Calculated properties

MnNi7 (Fm-3m)
functional: DFT-r2SCAN
net magnetic moment μ: 1.07 μB/atom

NpLiCsO3 (Cmcm, No. 63)
functional: DFT-r2SCAN
net magnetic moment μ: 0.50 μB/atom

Fe3Ni6Cu (P21/m)
functional: DFT-r2SCAN
net magnetic moment μ: 1.33 μB/atom

SnPuNa2S4 (P2/m, No. 10)
functional: DFT-r2SCAN
net magnetic moment μ: 0.00 μB/atom

TaV2InC2 (P63/mmc)
functional: DFT-r2SCAN
net magnetic moment μ: 0.00 μB/atom

PuTlNaCl6 (P-31c, No. 163)
functional: r2SCAN+rVV10
net magnetic moment μ: 0.44 μB/atom

AuPt6Cr (P4/mmm, No. 123)
functional: DFT-r2SCAN
net magnetic moment μ: 0.00 μB/atom

SnIn3Sr4 (Pmm2, No. 25)
functional: DFT-r2SCAN
net magnetic moment μ: 0.00 μB/atom

Fe4CaSr3O12 (Amm2, No. 38)
functional: r2SCAN+U
net magnetic moment μ: 0.80 μB/atom

TaTiSr2O6 (P-1, No. 2)
functional: r2SCAN+U
net magnetic moment μ: 0.00 μB/atom

Cs3RuOF5 (I4mm)
functional: DFT-r2SCAN
net magnetic moment μ: 0.00 μB/atom

NpAg3I2Br6 (C2/m, No. 12)
functional: r2SCAN+U
net magnetic moment μ: 0.00 μB/atom

WAmRa2O6 (Fm-3m, No. 225)
functional: r2SCAN+U
net magnetic moment μ: 0.70 μB/atom

IrCa2Li3O6 (C2/m, No. 12)
functional: DFT-r2SCAN
net magnetic moment μ: 0.17 μB/atom

MnPb2SbO8 (C2/m, No. 12)
functional: DFT-r2SCAN
net magnetic moment μ: 0.00 μB/atom

FeCoGaSi (F-43m)
functional: DFT-r2SCAN
net magnetic moment μ: 0.00 μB/atom

UBa2Li3S6 (C2/m, No. 12)
functional: r2SCAN+rVV10
net magnetic moment μ: 0.00 μB/atom

Ga3Ni8Mn4Ge (R-3m, No. 166)
functional: DFT-r2SCAN
net magnetic moment μ: 1.16 μB/atom

LaMn2Si2B (P4/mmm)
functional: DFT-r2SCAN
net magnetic moment μ: 0.90 μB/atom

Cr4Zr3NbF24 (Pm)
functional: r2SCAN+U
net magnetic moment μ: 0.00 μB/atom

Sn2Fe2La2C (C2/m, No. 12)
functional: DFT-r2SCAN
net magnetic moment μ: 0.00 μB/atom

Ba10Y5Cu15O33 (P-1)
functional: DFT-r2SCAN
net magnetic moment μ: 0.00 μB/atom

NpTlNa2Br6 (R3, No. 146)
functional: r2SCAN+rVV10
net magnetic moment μ: 0.40 μB/atom

Na3Cd2FeO6 (C2/m)
functional: r2SCAN+U
net magnetic moment μ: 0.00 μB/atom

Zn4La3Sr (P4/mmm, No. 123)
functional: DFT-r2SCAN
net magnetic moment μ: 0.04 μB/atom

CoRu4Ir (Amm2)
functional: DFT-r2SCAN
net magnetic moment μ: 0.00 μB/atom

spinel CoFe2O4 (Fd-3m)
functional: r2SCAN+U
net magnetic moment μ: 1.00 μB/atom
experiment: saturation moment per atom = 0.529 μB (inverse spinel, extrapolated to 0 K)

Cu2BiKF8 (I422, No. 97)
functional: DFT-r2SCAN
net magnetic moment μ: 0.00 μB/atom

IrCaBO5 (P-1, No. 2)
functional: DFT-r2SCAN
net magnetic moment μ: 0.00 μB/atom

CrGaMn2O6 (P1, No. 1)
functional: r2SCAN+U
net magnetic moment μ: 0.00 μB/atom

K4CoP2O8 (C2/m, No. 12)
functional: r2SCAN+U
net magnetic moment μ: 0.20 μB/atom

SrCo3Pd4O12 (Im-3)
functional: r2SCAN+U
net magnetic moment μ: 0.00 μB/atom